Computed values

With MS-PBEl, we obtain for the Pd8Ti(001) surface (I4/mmm) (3.9 Å thin film) (remark: doubtful: it includes the strain energy of another functional's geometry) a surface energy per unit area of 1.78 J m⁻².
With DFT (PBEsol), we obtain for the AsGaIn4P4(010) surface (Imm2) (4.1 Å thin film) a surface energy per unit area of 0.56 J m⁻².
Calculations on the IrNb(001) surface (P21/m) (14.6 Å thin film) with DFT (PBEsol) yield a surface energy per unit area of 2.47 J m⁻².
Calculations on the (001) surface of MnGeO3 (C2/c) (5.2 Å film) with DFT (r2SCAN) (remark: not the ground state) yield a surface energy per unit area of 0.99 J m⁻².
Calculations on the MoPtRh(110) surface (I4mm) (5.8 Å thin film) with BEEF-vdW (remark: doubtful: it includes the strain energy of another functional's geometry) yield a surface energy per unit area of 2.50 J m⁻².
With MACE-MPA-0 (machine-learned potential), we obtain for the (10-10) surface of ZrNi3Zn2 (P-3m1) (3.6 Å film) a surface energy per unit area of 1.57 J m⁻².
With HISS, we obtain for the Rh2O3(II)-type gallium(III) oxide(100) surface (3.7 Å thin film) (remark: doubtful: it includes the strain energy of another functional's geometry) a surface energy per unit area of 1.39 J m⁻².
Calculations on the FeRu2V5(100) surface (I4/mmm) (10.3 Å thin film) with hybrid DFT (HSE06) (remark: doubtful: it includes the strain energy of another functional's geometry) yield a surface energy per unit area of 3.14 J m⁻².